Calculated properties

Formula & Symmetry & Case & Method & Result \\
\hline
Mg2Zn3O5 & R3m, rhombohedral & Cd on the Zn site (site 2 of 3), 1 in 9 & GGA-PBE & lattice parameter a 3.291 Å; unit cell dimension c 40.28 Å; average nearest-neighbor distance at the 4-coordinate dopant site 2.199 Å; lattice volume change on a per-atom basis 2.242 % \\
HfNbC2 (11-20) surface & R-3m, rhombohedral & 9.7 Å film & GGA-PBE & work function Φ 3.61 eV \\